DFT results

Crystal; Case; Method; Remark; Result
NiPdMn2; (110) thin film, slab thickness of about 8 Å, indexed in the ordered cell, Mn atoms nearest the surface replaced with V; GGA-PBE; -; "DOS within ~0.2 eV of E_F 1.107 states/eV per atom; near-E_F spin polarization 47.78 %; highest spin magnetic moment among all atomic sites 3.585 μ_B"
hexagonal GeO2; nitrogen-on-oxygen substitution, x_N = 16.7%; GGA-PBEsol; doubtful; "avg. dopant–NN distance (2 neighbors) 1.851 angstrom; lattice volume change on a per-atom basis -0.259 %"